We ran vdW-DF-C09 on BaPd2Bi2 (P4/mmm) and found that its DOS near EF (about ±0.2 eV) is 0.546 states/eV per atom.
When Sr2LaCr2O7 (I4mm) is calculated with DFT (r2SCAN), the maximum local spin moment is 2.520 μ_B.